First-principles data

At the PBE level, YNbSi (P4/nmm) (compare: mixture) shows a volume in PBE of 20.84 Å³ per atom, a formation energy in PBE of -0.655 eV per atom and a largest moment on an atom in PBE of 0.18 μB.